Simulation summary

SrZnO₂ in P3₁21 / r²SCAN (remark: without LO-TO splitting) / top zone-centre optical mode 642 cm⁻¹
W₃Te₂Se₄ in P6̄m2 / r2SCAN+rVV10 (remark: without LO-TO splitting) / top zone-centre optical mode 302 cm⁻¹
Ba4ZrSe6 in R-3c / r2SCAN+rVV10 (remark: without LO-TO splitting) / top zone-centre optical mode 193 cm⁻¹
K2Sn(NH2)6 in R-3 / r²SCAN (remark: without LO-TO splitting) / top zone-centre optical mode 3506 cm⁻¹
K₂UGeO₆ in P4₂/m / r²SCAN (remark: without LO-TO splitting) / top zone-centre optical mode 841 cm⁻¹
Rb₃UF₇ in Cm / r2SCAN+U (remark: without LO-TO splitting) / top zone-centre optical mode 488 cm⁻¹
Sr(VO)₂(PO₄)₂ in Fdd2 / r2SCAN+U (remark: without LO-TO splitting) / top zone-centre optical mode 1127 cm⁻¹
PdAuF₄ in C2/c / r²SCAN (remark: has imaginary modes; without LO-TO splitting) / top zone-centre optical mode 522 cm⁻¹
PdP₂ in Pa3̄ / r²SCAN (remark: without LO-TO splitting) / top zone-centre optical mode 484 cm⁻¹
Ba₂CuTeO₆ in I4/mmm / r²SCAN (remark: without LO-TO splitting) / top zone-centre optical mode 690 cm⁻¹
W₃Mo in Fm3̄m / r²SCAN (remark: without LO-TO splitting) / top zone-centre optical mode 225 cm⁻¹
Zr₂FePtSb₂ in I4̄2d / r²SCAN (remark: without LO-TO splitting) / top zone-centre optical mode 249 cm⁻¹